{"formula": "ZnCdRb2H2Te2", "sg": "P2_1/m", "case": "carriers: holes", "xc": "HSE06", "remark": "or more", "hole mass in HSE06, in the heaviest direction [mₑ]": 50}